According to r²SCAN+rVV10, In₃AsSe₆ (#2) has a B/G of 2.49, a longitudinal wave speed cL of 2.73 km s⁻¹, a shear-wave speed cs of 1.40 km s⁻¹, a mean sound speed of 1.57 km s⁻¹, a θ_Debye of 155 K and a minimum lattice thermal conductivity κ_min of 0.34 W m⁻¹ K⁻¹. According to r²SCAN, MnCo5Al6 (Cmmm) has a magnetic moment per atom of 0.14 μB per atom. At the r²SCAN level, Zr₃B₄ (#71) shows a lightness (L*) of 72, a CIELAB red-green coordinate a* of 0.00, a CIELAB b* of 0.00 and a CIE 1976 a,b chroma of 0.00. At the r²SCAN level, K₃PO₄·7H₂O (#4) shows a hull distance of 0.0 meV per atom, an E_coh of 3.85 eV per atom and a volumetric mass density of 1.93 g/cc.